| compound | case | theory | remark | ¹⁷O quadrupole coupling C_Q (eQV_zz/h) [MHz] | η (EFG) |
|---|---|---|---|---|---|
| amorphous-phase InGaZnO<sub>4</sub> | O atom (bonded to 1 In, 2 Ga and 1 Zn at 1.87 to 2.19 Å), defect-free quenched configuration #6 | r2SCAN meta-GGA | such values missed their lab check; a learned potential made the glass; the sign means little, as η is near 1 | 2.13 | 0.91 |